Computed values

Hf3S2SeTe3 (R3, no. 146)
functional: rVV10
density of states within about 0.2 eV of the Fermi energy: 0.183 states/eV per atom
Hill-averaged shear modulus GH: 20.07 GPa
polycrystalline Young's modulus (Hill): 49.85 GPa
elastic stiffness c11: 93.07 GPa
elastic stiffness c12: 19.46 GPa
elastic stiffness c13: 12.20 GPa